Simulation summary

Σ51 (1 1 10)[1-10] symmetric tilt grain boundary in bcc Nb; r2SCAN meta-GGA; smallest distance between two Nb atoms 2.57 Å